When the aqueous GaCl2(H2O)-NH2 + HBr reaction (Ga–N cleavage, GaN cluster model) (3 more waters included explicitly, 1 mol dm⁻³ etchant with its components already associated, metal first takes up the new ligand) is calculated with ωB97M-V/C-PCM//B3LYP-D4 (remark: this method missed its lab check; includes the metal's uptake of water; the metal may hold too few waters), the ΔGRC relative to isolated reactants (T = 25 °C) is -8.6 kJ mol⁻¹, the ΔG‡(TS1) vs. separated reactants (Ga–Br formation, 25 °C) is 10.1 kJ mol⁻¹, the ΔG(separated reactants → intermediate) at 25 °C, with the bond still intact and a new ligand other than water on the metal is -13.5 kJ mol⁻¹, the ΔG_TS2 (Ga-N breaking + H transfer, T = 25 °C, relative to the free reactants) is 38.3 kJ mol⁻¹ and the Gibbs free energy of the product complex relative to the separated reactants at 25 °C is -33.2 kJ mol⁻¹.
We ran ωB97M-V/SMD//B3LYP-D4 on the aqueous Si(OH)2F-OSi(OH)3 + HCl reaction (Si–O cleavage, SiO2 cluster model) (reactants plus 3 explicit H2O, preformed etchant complex conc. 1 M, associative mechanism) (remark: this method missed its lab check) and found that its ΔGRC relative to isolated reactants (T = 25 °C) is 0.4 kJ mol⁻¹, its Gibbs free energy of the intermediate (adduct) relative to the separated reactants at 25 °C is 71.7 kJ mol⁻¹, its ΔG of TS2 vs. separated reactants (Si–O cleavage, 25 °C) is 80.3 kJ mol⁻¹ and its Gibbs free energy of the product complex relative to the separated reactants at 25 °C is 60.0 kJ mol⁻¹.
When the aqueous oxidation of the Si-Si bond of SiH(GeH3)(SiH3)-SiH3 (a cluster model of SiGe) by peracetic acid (3 further explicit waters, etchant at 1 mol/L, one-step oxidation) is calculated with LC-ωPBE-D3(BJ)/SMD//B3LYP-D4 (remark: this method missed its lab check), the ΔGRC relative to isolated reactants (T = 25 °C) is 20.4 kJ mol⁻¹, the Gibbs energy of the transition state relative to the separated reactants (2 Si-O bonds form, Si-Si breaks, O-O breaks and 4 H transfers, 25 °C) is 131.2 kJ/mol and the Gibbs free energy of the product complex relative to the separated reactants at 25 °C is -450.2 kJ mol⁻¹.
When the Si(GeH3)(OH)2-GeH3 + H2O2 reaction in water (Si–Ge bond oxidation, cluster model of SiGe) (1 M etchant, +3 explicit H2O, multi-step oxidation) is calculated with LC-ωPBE-D3(BJ)/SMD//B3LYP-D4 (remark: this method missed its lab check), the ΔGRC relative to isolated reactants (T = 25 °C) is 22.7 kJ mol⁻¹, the ΔG_TS1 referenced to the separate reactants (Si–O bond making and H transfer, T = 25 °C) is 71.6 kJ mol⁻¹, the Gibbs free energy of the intermediate (adduct) relative to the separated reactants at 25 °C is 72.9 kJ mol⁻¹, the Gibbs energy of the second transition state relative to the separated reactants (Ge-O forms, Si-Ge breaks, O-O breaks and 2 H transfers, 25 °C) is 121.7 kJ/mol and the Gibbs free energy of the product complex relative to the separated reactants at 25 °C is -448.5 kJ mol⁻¹.
When Si nitride Si-N bond cleavage by HF + H3O⁺ (Si(OH)2F-NHSiH3 cluster, water as solvent) (reactants plus 3 explicit H2O, preformed etchant complex conc. 1 M, associative mechanism) is calculated with ωB97M-V/SMD//B3LYP-D4 (remark: this method missed its lab check), the ΔGRC relative to isolated reactants (T = 25 °C) is 33.1 kJ mol⁻¹, the ΔG_TS1 referenced to the separate reactants (Si–F bond making and H transfer, T = 25 °C) is 37.6 kJ mol⁻¹, the Gibbs free energy of the intermediate (adduct) relative to the separated reactants at 25 °C is -27.4 kJ mol⁻¹, the ΔG of TS2 vs. separated reactants (Si–N cleavage, 25 °C) is -6.7 kJ mol⁻¹ and the Gibbs free energy of the product complex relative to the separated reactants at 25 °C is -63.7 kJ mol⁻¹.
When the aqueous cleavage of the Ge-O bond of GeH3-OH by HF with H3O⁺ (3 further explicit waters, etchant at 1 mol/L, its parts already together, associative path) is calculated with DLPNO-CCSD(T)/CBS//B3LYP-D4 plus ωB97M-V/SMD solvation (remark: this method missed its lab check), the ΔGRC relative to isolated reactants (T = 25 °C) is 13.7 kJ mol⁻¹, the Gibbs free energy of the intermediate (adduct) relative to the separated reactants at 25 °C is 11.8 kJ mol⁻¹, the ΔG of TS2 vs. separated reactants (Ge–O cleavage, 25 °C) is 9.7 kJ mol⁻¹ and the Gibbs free energy of the product complex relative to the separated reactants at 25 °C is -1.1 kJ mol⁻¹.
When the aqueous cleavage of the Si-O bond of Si(OH)3-OPO(OH)2 (a cluster model of phosphosilicate glass) by HF2⁻ (3 further explicit waters, etchant at 1 mol/L, associative path) is calculated with DLPNO-CCSD(T)/CBS//B3LYP-D4 plus ωB97M-V/SMD solvation (remark: this method missed its lab check), the ΔGRC relative to isolated reactants (T = 25 °C) is -13.7 kJ mol⁻¹, the ΔG(separated reactants → TS1) for Si-F formation with 2 H transfers at 25 °C is 12.3 kJ mol⁻¹, the Gibbs free energy of the intermediate (adduct) relative to the separated reactants at 25 °C is -34.6 kJ mol⁻¹, the ΔG of TS2 vs. separated reactants (Si–O cleavage, 25 °C) is -3.4 kJ mol⁻¹ and the Gibbs free energy of the product complex relative to the separated reactants at 25 °C is -28.8 kJ mol⁻¹.
We ran ωB97M-V/C-PCM//B3LYP-D4 on the GeH(GeH3)2–OH + HF reaction in water (Ge–O cleavage, cluster model of Ge) (3 extra explicit H2O, [etchant] = 1 M, associative pathway) (remark: this method missed its lab check) and found that its ΔGRC relative to isolated reactants (T = 25 °C) is 27.1 kJ mol⁻¹, its ΔG(separated reactants → TS1) for Ge-F formation with 4 H transfers at 25 °C is 71.0 kJ mol⁻¹, its Gibbs free energy of the intermediate (adduct) relative to the separated reactants at 25 °C is 4.2 kJ mol⁻¹ and its Gibbs free energy of the product complex relative to the separated reactants at 25 °C is 11.1 kJ mol⁻¹.